Re on Ge(001) was studied in r2SCAN with HSE06 band edges, where its electron Schottky barrier equals 0.590 eV and its hole Schottky barrier equals 0.0631 eV.